Calculated properties

formula  method  remark  thermochemical reaction threshold ΔE(0 K) [eV]
electron-impact ion-pair formation from gas-phase AlH3(CO) giving AlH2(CO)⁺ and H⁻  PBE0-D3(BJ)//ωB97X-D3(BJ)  not checked against measurements  9.49